Simulation summary

DFT-r2SCAN run on HfO2 (No. 29), complex formed by the H interstitial and the O self-interstitial, charge +1, at a 3-fold site of O, C1 symmetry, local vibrational mode: the highest of 4, mainly a stretch of O-H (remark: the structure may be metastable in r2SCAN) finished: harmonic wavenumber = 3619 cm-1, harmonic wavenumber (D in place of the defect's H) = 2632 cm-1, harmonic wavenumber (¹⁸O in place of ¹⁶O at an O 0.97 Å from the defect's H) = 3608 cm-1
HSE06-D3(BJ)//r2SCAN+rVV10 run on otherwise clean Si(001)-2×1, reaction CH3* + H* → CH4(g) (recombinative desorption) at facing atoms of two dimer rows (Si-CH3 and Si-H), 2.36 nm² cell (remark: r2SCAN+rVV10 missed its lab check on barriers; a bare dimer is flat rather than buckled in some state; a state with two lone dangling bonds may have a lower, spin-polarized form) finished: activation barrier = 2.94 eV, reverse barrier (from the adsorbed products) = 1.40 eV
LAK on r2SCAN geometries run on InGaZnO4 in the amorphous phase, In atom (neighbours O at 2.08, 2.09, 2.10, 2.20 and 2.32 Å; nearest metal In at 3.10 Å; 2.28 Å from the defect) at an O vacancy (charge +1; the missing O was bonded to 1 In, 2 Ga and 1 Zn; nearest metals Ga at 1.8 Å, Zn at 2.1 Å, In at 2.3 Å, Ga at 2.3 Å and Ga at 3.4 Å) (remark: not checked against measurements; a learned potential made the glass; it may ionize in a larger cell; the isotropic part lacks core polarization; this form is never the stable one in HSE06) finished: isotropic ¹¹⁵In hyperfine coupling = 356 MHz, principal ¹¹⁵In hyperfine value (smallest in size) = 342 MHz, principal ¹¹⁵In hyperfine value (middle in size) = 343 MHz, principal ¹¹⁵In hyperfine value (largest in size) = 382 MHz
r2SCAN+rVV10 run on isolated Co atom on unsupported graphene with a carbon divacancy (remark: not checked against measurements; leaving the opening costs more; this method shows no barrier at that structure) finished: barrier to pass through the sheet from where it lands = -0.03 eV
a collision-limit estimate on r2SCAN-D4//PBE0-D3(BJ) run on gas-phase reaction AlI → Al + I (remark: not checked against measurements) finished: log10 of an upper bound on the high-pressure rate constant in s⁻¹ (200 °C) = -23.9, log10 of an upper bound on the high-pressure rate constant in s⁻¹ (300 °C) = -17.1, log10 of an upper bound on the high-pressure rate constant in s⁻¹ (400 °C) = -12.3
optB88-vdW//rev-vdW-DF2 run on cyclo-CH2CH2CH2CHCH_ads at the W(110) surface (remark: the same calculation in rev-vdW-DF2 missed its lab check) finished: adsorption energy (negative if bound) = -1.79 eV, formation energy (against CH4(g) and H2(g)) = 3.01 eV
r2SCAN on r2SCAN+rVV10 geometries run on bare Co(0001) slab, reacted GaMe3 (split into CH3Ga (on Co) and 2 × CH3 (on Co)), coverage = 1.19/nm2 (remark: other products may be lower) finished: work function with the adsorbate = 3.91 eV
r2SCAN+rVV10 run on Mo(110) (clean surface), reaction MoCl5 → MoCl5* (between the inhibitors) at a full inhibitor layer of 1-octanethiol (bound by OctSH → C8H17S* + ½ H2; 5.9 per nm²), less one molecule per cell,, surface cell area 1.54 nm² (remark: not checked against measurements; the inhibitors move aside, over an unknown barrier; the reference layer relaxed to a lower form) finished: reaction energy (from the separated reactants to the adsorbed products) = -4.29 eV
optB88-vdW//rev-vdW-DF2 run on HCOOH* dissociation to HCOO* + H* at the (111) surface of rhodium (remark: the same calculation in rev-vdW-DF2 missed its lab check) finished: activation barrier from the adsorbed reactant = 0.41 eV, energy of the transition state relative to the gas-phase reactant = -0.36 eV
r2SCAN+rVV10 run on Cu5/Ru(0001), lowest-energy 3D or upright configuration finished: shortest Cu-Cu distance within the cluster = 2.39 Å, shortest distance to a surface Ru atom = 2.48 Å, net Bader charge on the cluster = 0.14 e, net Hirshfeld spin moment on the cluster = 0.0 μB, adhesion energy against the free cluster frozen in this shape (positive if bound) = 10.06 eV
rev-vdW-DF2 run on pseudomorphic Al on Zr(0001) (remark: the same calculation in r2SCAN+rVV10 missed its lab check on wetting) finished: energy per atom to add monolayer 1 from the unstrained bulk metal (negative if it wets) = -0.48 eV, energy per atom to add monolayer 2 from the unstrained bulk metal = 0.04 eV, energy per atom to add monolayer 3 from the unstrained bulk metal = 0.01 eV, change in surface energy from the first monolayer, against the bulk metal = -0.86 J/m², binding energy per atom of the first monolayer against free atoms (positive if bound) = 3.82 eV, energy per atom to bury the first monolayer under the substrate's top layer = 0.12 eV
DFT-PBEsol run on Ga0.75Sc0.25N with 2.08% cation-site Y doping in the layered-hexagonal (h-BN-type) phase, layers held planar, zero pressure, one Ga35Sc12YN48 SQS (remark: not checked against measurements) finished: energy relative to the wurtzite phase = 237.2 meV per formula unit
RPBE + dilute-defect thermodynamics with r2SCAN vibrations run on Ta2Si (No. 140), Si self-interstitial, in an interstitial hole (non-split), lowest formation energy among the sites found (remark: not checked against measurements) finished: log10 of the equilibrium concentration per lattice site at 400 °C (stoichiometric crystal) = -35.7, log10 of the equilibrium concentration per lattice site at 400 °C (0.2 at.% excess Si) = -26.4, log10 of the equilibrium concentration per lattice site at 400 °C (0.2 at.% excess Ta) = -49.0
transition-state theory on ωB97M-V//PBE0-D3(BJ) with Lindemann falloff run on gas-phase reaction Zn(C2H5)I → ZnHI + C2H4 (remark: this method missed its lab check on main-group rates) finished: log10 of the rate constant in s⁻¹ (300 °C, in 100 Pa of N2) = -6.1
CCSD(T)//PBE0-D3(BJ) run on gas-phase reaction AlH2(OiPr) → AlH(OiPr) + H (remark: not checked against measurements) finished: bond dissociation enthalpy at 298 K = 355.5 kJ/mol
HSE06 on r2SCAN geometries run on amorphous In-Ga-Zn oxide (In:Ga:Zn = 1:3:2), Ga atom (neighbours O at 1.87, 1.88 and 1.89 Å; H at 1.56 Å; nearest metal Ga at 2.97 Å; 1.56 Å from the defect) at an O vacancy holding two H (charge +1; as two H on metals; the missing O was bonded to 1 In, 1 Ga and 2 Zn; nearest metals Ga at 1.7 Å, Zn at 1.9 Å, Zn at 2.3 Å, In at 2.8 Å and Zn at 3.5 Å) (remark: a learned potential made the glass; this method's Ga and In couplings were 30 to 70% too small in two measured radicals; the isotropic part lacks core polarization; this form is never the stable one in HSE06) finished: isotropic ⁶⁹Ga hyperfine coupling = 78.8 MHz, principal ⁶⁹Ga hyperfine value (smallest in size) = 73.7 MHz, principal ⁶⁹Ga hyperfine value (middle in size) = 75.1 MHz, principal ⁶⁹Ga hyperfine value (largest in size) = 87.7 MHz